Relaxed structures from a DFT study of Mo on Si's site at the Si core of the 90° Shockley partial in SiC (F-43m)

They can include metastable forms and reference structures, such as a clean host or a free molecule. Learned potentials proposed many of the starting structures, and made any amorphous part.

The defect in the dipole's cell (C288MoSi287, charge +3, net moment 1 μB), relaxed in r2SCAN:
576
Lattice="15.0888 -15.1411 0.0158 16.9147 15.1411 -0.0209 0 0 12.3218" pbc="T T T"
Si 17.442 -12.261 0.014
C 12.054 -10.418 0.011
Si 13.833 -9.779 0.011
C 8.446 -7.883 0.018
C 13.825 -7.885 0.007
Si 10.247 -7.257 0.006
Si 15.607 -7.252 0.006
C 15.647 -5.363 0.004
C 20.929 -5.375 0.006
Si 22.703 -4.78 0.022
Si 6.65 -4.668 0.008
Si 17.434 -4.731 0.002
C 22.755 -2.897 0.023
C 27.851 -2.917 0.007
Si 2.893 -2.191 0.016
C 2.64 -0.299 0.032
C 14.259 -0.319 -0.003
Si 0.802 0.332 0.005
C 16.259 2.211 -0.005
C 27.268 2.156 0.005
Si 18.073 2.846 -0.007
Si 29.04 2.828 -0.006
Si 12.784 2.867 -0.004
C 12.836 4.735 0.002
C 18.149 4.739 -0.001
C 23.547 4.683 0.029
Si 25.35 5.324 0.005
Si 14.617 5.367 0
Si 19.951 5.36 0.004
C 9.339 7.242 0
C 14.63 7.246 0.005
C 19.978 7.269 0.002
Si 11.107 7.855 0.019
Si 16.401 7.886 -0.001
Si 21.772 7.898 0.007
C 11.085 9.714 0.047
C 16.372 9.776 -0.005
C 21.769 9.832 -0.003
Si 12.832 10.355 0.005
Si 18.137 10.411 -0.006
C 18.052 12.306 -0.014
Si 14.475 12.907 -0.017
Si 23.541 2.754 0.065
Si 24.526 -2.322 0.17
C 25.058 -0.499 0.607
C 26.593 -0.494 1.316
C 13.054 -12.936 1.546
C 14.738 -10.404 1.55
C 20.028 -10.357 1.534
C 16.492 -7.881 1.546
C 21.775 -7.872 1.541
Si 12.932 -7.261 1.549
Si 18.26 -7.243 1.545
C 12.97 -5.357 1.548
C 18.294 -5.366 1.542
C 7.563 -5.288 1.55
Si 9.392 -4.705 1.533
Si 14.777 -4.733 1.545
Si 20.069 -4.746 1.545
C 20.15 -2.865 1.538
C 9.456 -2.79 1.508
C 14.878 -2.839 1.544
Si 11.335 -2.192 1.531
Si 16.697 -2.205 1.537
C 22.168 -0.379 1.487
C 11.595 -0.296 1.526
C 16.918 -0.319 1.521
Si 13.438 0.334 1.53
Si 18.753 0.314 1.495
Si 30.172 0.313 1.511
Si 8.443 0.531 1.535
C 3.249 2.246 1.536
C 13.608 2.213 1.534
C 18.949 2.202 1.525
C 8.392 2.338 1.521
Si 15.409 2.85 1.534
Si 20.789 2.806 1.531
Si 4.95 2.928 1.543
Si 10.186 2.926 1.546
C 15.482 4.734 1.539
C 20.843 4.713 1.541
C 26.243 4.663 1.539
C 10.203 4.77 1.538
Si 6.689 5.425 1.521
Si 11.981 5.373 1.546
Si 17.271 5.37 1.539
C 17.294 7.263 1.539
C 22.67 7.257 1.549
Si 13.748 7.87 1.546
Si 19.078 7.896 1.54
C 13.718 9.747 1.547
C 19.06 9.801 1.535
Si 15.468 10.394 1.536
Si 20.842 10.441 1.538
C 15.382 12.281 1.523
Si 17.118 12.931 1.524
C 16.899 14.823 1.517
Si 14.807 -12.29 1.552
Si 11.13 -9.812 1.553
Si 16.499 -9.762 1.551
C 11.133 -7.894 1.55
Si 23.548 -7.284 1.552
Si 7.547 -7.24 1.558
C 23.545 -5.442 1.559
Si 25.295 -4.835 1.625
C 3.87 -2.784 1.553
Si 21.926 -2.268 1.552
Si 26.969 -2.329 1.554
Si 5.663 -2.136 1.591
Si 3.474 0.385 1.552
Si 26.266 2.723 1.552
Si 22.652 5.326 1.567
C 11.984 7.234 1.555
C 25.267 -2.994 1.715
C 5.441 -0.236 1.678
C 24.381 2.107 1.656
Si 23.918 0.232 1.868
C 9.065 -0.301 3.018
C 29.285 -0.337 3.01
Si 21.336 0.271 3.016
Si 27.401 0.264 2.962
C 15.714 -12.923 3.089
Si 17.449 -12.271 3.104
C 12.051 -10.426 3.09
C 17.393 -10.395 3.09
Si 13.831 -9.783 3.089
Si 19.14 -9.744 3.09
C 8.444 -7.886 3.096
C 13.825 -7.889 3.087
C 19.132 -7.88 3.084
Si 10.243 -7.251 3.092
Si 15.608 -7.254 3.086
Si 20.894 -7.259 3.084
C 15.648 -5.366 3.083
C 20.905 -5.409 3.085
C 10.269 -5.326 3.088
Si 22.672 -4.839 3.092
Si 6.66 -4.658 3.102
Si 12.089 -4.718 3.089
Si 17.434 -4.732 3.082
C 22.678 -3.016 3.088
C 27.855 -2.903 3.101
C 12.168 -2.809 3.095
C 17.534 -2.846 3.077
C 6.67 -2.676 3.108
Si 2.886 -2.194 3.089
Si 8.603 -2.156 3.062
Si 14.023 -2.201 3.085
Si 19.326 -2.22 3.075
C 2.656 -0.299 3.078
C 14.233 -0.312 3.083
C 19.537 -0.333 3.053
Si 0.825 0.332 3.066
Si 16.077 0.325 3.069
Si 10.843 0.357 3.1
C 10.995 2.233 3.073
C 16.263 2.211 3.07
C 21.651 2.158 3.094
C 27.243 2.162 3.064
C 5.804 2.375 3.087
Si 18.076 2.841 3.069
Si 29.03 2.817 3.061
Si 12.781 2.859 3.081
Si 7.546 3.002 3.075
C 12.837 4.732 3.084
C 18.151 4.736 3.075
C 23.543 4.681 3.128
C 7.569 4.829 3.061
Si 25.35 5.32 3.086
Si 9.34 5.41 3.081
Si 14.616 5.365 3.081
Si 19.952 5.357 3.081
C 14.629 7.244 3.084
C 9.34 7.255 3.082
C 19.978 7.267 3.079
Si 11.11 7.851 3.102
Si 16.399 7.884 3.08
Si 21.772 7.899 3.086
C 11.095 9.7 3.128
C 16.369 9.774 3.075
C 21.772 9.832 3.078
Si 12.832 10.359 3.093
Si 18.134 10.409 3.073
C 18.046 12.303 3.061
Si 14.471 12.916 3.055
Si 23.529 2.755 3.185
Si 24.359 -2.345 3.267
Si 6.003 0.542 3.284
C 23.842 -0.512 3.731
C 22.301 -0.499 4.402
Si 8.103 0.531 4.355
C 26.736 -0.381 4.546
C 13.039 -12.94 4.622
Si 14.801 -12.298 4.63
C 14.734 -10.41 4.63
C 20.023 -10.348 4.64
Si 11.149 -9.79 4.632
Si 16.497 -9.766 4.631
C 11.144 -7.883 4.628
C 16.489 -7.885 4.627
C 21.776 -7.864 4.627
Si 12.937 -7.255 4.626
Si 23.549 -7.272 4.639
Si 7.545 -7.247 4.639
Si 18.257 -7.247 4.625
C 12.976 -5.356 4.623
C 18.289 -5.372 4.623
C 23.547 -5.423 4.644
C 7.556 -5.31 4.637
Si 20.063 -4.758 4.623
Si 9.373 -4.689 4.636
Si 14.78 -4.732 4.622
C 20.136 -2.888 4.619
C 3.819 -2.829 4.624
C 9.41 -2.753 4.644
C 14.883 -2.84 4.618
Si 21.908 -2.325 4.61
Si 26.964 -2.272 4.631
Si 5.582 -2.155 4.639
Si 16.697 -2.204 4.616
C 16.912 -0.317 4.608
Si 13.422 0.341 4.641
Si 18.729 0.318 4.596
Si 30.154 0.31 4.568
C 3.247 2.236 4.628
C 13.622 2.219 4.618
C 18.936 2.206 4.612
C 8.428 2.339 4.578
Si 15.416 2.849 4.614
Si 20.768 2.819 4.618
Si 26.336 2.803 4.637
Si 4.956 2.936 4.637
Si 10.191 2.919 4.613
C 15.486 4.734 4.619
C 20.834 4.72 4.625
C 26.278 4.708 4.622
C 10.211 4.773 4.612
Si 22.644 5.335 4.649
Si 6.688 5.43 4.61
Si 11.984 5.378 4.628
Si 17.272 5.366 4.618
C 11.988 7.238 4.638
C 17.29 7.257 4.619
C 22.665 7.257 4.63
Si 13.751 7.871 4.626
Si 19.071 7.884 4.62
C 13.722 9.743 4.626
C 19.044 9.782 4.613
Si 15.468 10.397 4.614
Si 20.819 10.416 4.616
C 15.38 12.288 4.6
Si 17.118 12.931 4.6
C 16.905 14.825 4.58
Si 25.305 -4.822 4.683
C 25.282 -2.972 4.739
Si 11.301 -2.169 4.653
C 5.163 -0.285 4.708
C 11.555 -0.277 4.686
Si 3.416 0.347 4.652
C 24.555 2.141 4.741
Si 24.988 0.259 4.953
C 7.809 -0.288 6.005
Si 21.508 0.262 6.045
Si 8.328 -2.154 6.114
Si 19.338 -2.216 6.15
C 19.623 -0.335 6.097
C 29.368 -0.34 6.124
Si 16.084 0.325 6.147
Si 27.567 0.263 6.08
C 21.683 2.159 6.136
C 5.871 2.264 6.148
Si 7.578 2.964 6.122
C 7.573 4.807 6.137
C 18.039 12.299 6.146
Si 14.476 12.907 6.142
C 15.707 -12.925 6.173
Si 17.445 -12.273 6.175
C 12.055 -10.42 6.172
C 17.392 -10.392 6.172
Si 13.833 -9.78 6.17
Si 19.138 -9.727 6.17
C 8.445 -7.887 6.179
C 13.826 -7.887 6.167
C 19.137 -7.862 6.168
Si 10.244 -7.255 6.169
Si 15.608 -7.252 6.166
Si 20.904 -7.238 6.167
C 15.648 -5.363 6.163
C 20.929 -5.372 6.168
C 10.278 -5.337 6.159
Si 22.703 -4.778 6.183
Si 6.605 -4.711 6.173
Si 12.097 -4.727 6.162
Si 17.435 -4.73 6.162
C 22.755 -2.896 6.183
C 27.852 -2.916 6.167
C 6.534 -2.812 6.169
C 12.196 -2.83 6.158
C 17.538 -2.842 6.156
Si 2.877 -2.2 6.171
Si 14.037 -2.203 6.159
C 2.62 -0.308 6.193
C 14.274 -0.316 6.157
Si 0.805 0.327 6.165
Si 6.044 0.374 6.183
C 16.266 2.211 6.155
C 27.267 2.156 6.166
C 11.062 2.344 6.156
Si 18.074 2.844 6.153
Si 23.54 2.754 6.225
Si 29.04 2.826 6.155
Si 12.821 2.902 6.159
C 18.148 4.734 6.16
C 23.546 4.681 6.189
C 12.862 4.764 6.165
Si 25.35 5.322 6.166
Si 9.343 5.403 6.151
Si 14.629 5.381 6.162
Si 19.947 5.353 6.164
C 9.341 7.249 6.159
C 14.637 7.256 6.166
C 19.967 7.254 6.163
Si 11.108 7.86 6.18
Si 16.402 7.888 6.16
Si 21.756 7.88 6.168
C 11.086 9.718 6.208
C 16.369 9.776 6.156
C 21.736 9.788 6.158
Si 12.833 10.358 6.166
Si 18.131 10.407 6.153
Si 24.527 -2.321 6.331
Si 10.9 0.502 6.29
C 25.059 -0.498 6.768
Si 8.791 0.528 7.341
C 26.594 -0.493 7.477
C 9.414 -2.731 7.626
C 22.167 -0.379 7.647
C 8.444 2.336 7.636
C 13.052 -12.937 7.708
Si 14.805 -12.291 7.711
C 14.737 -10.405 7.711
C 20.031 -10.363 7.698
Si 11.13 -9.813 7.713
Si 16.497 -9.762 7.708
C 11.135 -7.897 7.708
C 16.491 -7.88 7.707
C 21.775 -7.872 7.703
Si 12.933 -7.263 7.707
Si 23.548 -7.282 7.712
Si 7.547 -7.245 7.72
Si 18.259 -7.24 7.706
C 12.975 -5.362 7.703
C 18.293 -5.363 7.704
C 23.545 -5.44 7.72
C 7.558 -5.304 7.707
Si 9.376 -4.677 7.675
Si 14.779 -4.733 7.703
Si 20.068 -4.744 7.707
C 20.149 -2.863 7.699
C 3.833 -2.813 7.717
C 14.885 -2.84 7.7
Si 21.926 -2.268 7.713
Si 26.969 -2.328 7.715
Si 5.613 -2.168 7.717
Si 11.344 -2.168 7.682
Si 16.701 -2.203 7.695
C 11.728 -0.307 7.737
C 16.928 -0.317 7.68
Si 13.491 0.33 7.712
Si 18.757 0.314 7.655
Si 30.17 0.312 7.672
Si 3.457 0.357 7.721
C 3.262 2.236 7.698
C 13.636 2.217 7.699
C 18.951 2.202 7.687
Si 26.265 2.723 7.713
Si 20.79 2.805 7.693
Si 4.977 2.918 7.665
Si 15.421 2.852 7.698
Si 10.199 2.963 7.681
C 15.49 4.737 7.701
C 20.842 4.71 7.703
C 26.242 4.663 7.7
C 10.217 4.803 7.7
Si 22.651 5.323 7.728
Si 6.692 5.422 7.675
Si 11.991 5.39 7.704
Si 17.273 5.369 7.7
C 11.99 7.247 7.717
C 17.291 7.26 7.701
C 22.668 7.251 7.71
Si 13.752 7.877 7.707
Si 19.072 7.888 7.7
C 13.719 9.751 7.709
C 19.046 9.788 7.697
Si 15.468 10.396 7.697
Si 20.823 10.422 7.695
C 15.379 12.281 7.685
Si 17.114 12.929 7.684
C 16.892 14.821 7.679
Si 25.296 -4.833 7.786
C 5.344 -0.273 7.758
C 24.38 2.107 7.817
C 25.267 -2.992 7.876
Si 23.918 0.233 8.029
C 9.005 -0.258 9.077
Si 27.4 0.263 9.124
Si 17.448 -12.268 9.245
C 17.392 -10.394 9.249
Si 13.83 -9.783 9.249
Si 19.14 -9.745 9.238
C 13.825 -7.89 9.247
C 19.132 -7.882 9.245
Si 15.607 -7.253 9.246
Si 20.894 -7.261 9.244
Si 10.243 -7.249 9.243
C 15.648 -5.365 9.244
C 20.905 -5.41 9.247
C 10.271 -5.322 9.226
Si 6.661 -4.665 9.248
Si 12.096 -4.725 9.239
Si 17.434 -4.73 9.243
C 22.677 -3.016 9.249
C 12.185 -2.825 9.236
C 17.535 -2.844 9.239
C 6.663 -2.68 9.24
Si 2.875 -2.198 9.248
Si 14.039 -2.202 9.24
Si 19.327 -2.219 9.237
Si 8.595 -2.124 9.194
C 2.626 -0.302 9.248
C 19.539 -0.331 9.215
C 29.283 -0.337 9.173
Si 0.807 0.33 9.23
Si 16.104 0.325 9.238
Si 21.337 0.271 9.178
Si 10.852 0.358 9.221
C 11 2.241 9.218
C 16.271 2.211 9.238
C 27.242 2.162 9.226
C 5.842 2.331 9.223
Si 18.081 2.843 9.233
Si 29.028 2.816 9.222
Si 12.786 2.86 9.23
Si 7.589 2.973 9.174
C 12.841 4.735 9.242
C 18.153 4.737 9.239
C 7.575 4.811 9.211
Si 25.35 5.32 9.248
Si 9.343 5.414 9.233
Si 14.618 5.366 9.24
Si 19.954 5.357 9.243
C 14.631 7.245 9.245
C 9.338 7.258 9.245
C 19.978 7.266 9.241
Si 16.399 7.884 9.241
Si 21.773 7.897 9.245
C 16.368 9.773 9.238
C 21.771 9.83 9.236
Si 18.13 10.406 9.234
C 18.04 12.3 9.228
Si 14.47 12.916 9.217
C 15.713 -12.923 9.25
C 12.05 -10.426 9.251
C 8.445 -7.886 9.259
Si 22.672 -4.839 9.253
C 27.854 -2.903 9.263
C 14.289 -0.315 9.256
Si 5.955 0.513 9.304
C 21.652 2.159 9.256
Si 23.529 2.755 9.347
C 23.543 4.682 9.29
Si 11.111 7.853 9.262
C 11.095 9.701 9.291
Si 12.832 10.36 9.255
Si 24.359 -2.345 9.428
C 23.842 -0.512 9.892
C 22.302 -0.499 10.564
Si 8.255 0.548 10.562
C 26.735 -0.381 10.708
C 5.134 -0.303 10.72
Si 30.149 0.31 10.732
C 8.432 2.362 10.722
Si 10.189 2.929 10.746
C 16.898 14.827 10.748
C 13.038 -12.939 10.784
Si 14.8 -12.295 10.789
C 14.733 -10.408 10.791
C 20.03 -10.358 10.788
Si 11.148 -9.789 10.791
Si 16.495 -9.764 10.788
C 11.143 -7.881 10.785
C 16.488 -7.883 10.787
C 21.778 -7.874 10.786
Si 12.938 -7.256 10.786
Si 23.548 -7.274 10.8
Si 7.548 -7.242 10.8
Si 18.256 -7.246 10.785
C 12.977 -5.359 10.781
C 18.288 -5.372 10.784
C 23.546 -5.426 10.807
C 7.566 -5.293 10.792
Si 20.062 -4.759 10.784
Si 25.304 -4.823 10.845
Si 9.392 -4.699 10.774
Si 14.781 -4.733 10.783
C 20.135 -2.888 10.781
C 3.838 -2.813 10.791
C 9.454 -2.778 10.757
C 14.886 -2.843 10.781
Si 21.908 -2.325 10.771
Si 26.963 -2.272 10.793
Si 5.62 -2.19 10.753
Si 11.333 -2.198 10.78
Si 16.701 -2.204 10.78
C 11.576 -0.303 10.793
C 16.924 -0.317 10.78
Si 13.448 0.335 10.784
Si 18.736 0.318 10.763
Si 3.367 0.377 10.806
C 3.25 2.247 10.78
C 13.609 2.213 10.779
C 18.939 2.208 10.777
Si 15.413 2.849 10.776
Si 20.77 2.821 10.781
Si 26.336 2.803 10.798
Si 4.958 2.935 10.761
C 15.483 4.733 10.781
C 20.836 4.724 10.788
C 26.278 4.709 10.783
C 10.213 4.776 10.771
Si 22.646 5.338 10.811
Si 6.696 5.419 10.758
Si 11.984 5.377 10.782
Si 17.272 5.367 10.779
C 11.988 7.236 10.799
C 17.292 7.26 10.781
C 22.668 7.264 10.792
Si 13.75 7.869 10.787
Si 19.075 7.889 10.78
C 13.722 9.742 10.789
C 19.052 9.791 10.775
Si 15.468 10.397 10.777
Si 20.831 10.421 10.774
C 15.38 12.288 10.764
Si 17.117 12.932 10.764
C 25.281 -2.973 10.901
C 24.555 2.141 10.902
Si 24.987 0.258 11.115
C 8.707 -0.256 12.23
Mo 6.256 0.289 12.209
Si 21.51 0.262 12.208
Si 27.566 0.262 12.242
C 15.71 -12.921 12.331
C 17.393 -10.387 12.33
Si 19.14 -9.73 12.326
C 19.138 -7.865 12.325
Si 20.905 -7.242 12.326
C 10.281 -5.341 12.317
Si 12.1 -4.732 12.323
C 12.197 -2.832 12.319
C 17.538 -2.843 12.32
C 6.64 -2.661 12.32
Si 8.554 -2.176 12.291
Si 14.038 -2.208 12.32
Si 19.338 -2.217 12.313
C 19.625 -0.335 12.262
C 29.365 -0.34 12.288
Si 16.08 0.324 12.311
Si 10.856 0.421 12.317
C 21.684 2.16 12.298
C 5.843 2.275 12.299
C 10.975 2.262 12.31
Si 7.577 2.964 12.269
C 7.572 4.801 12.302
Si 9.345 5.396 12.312
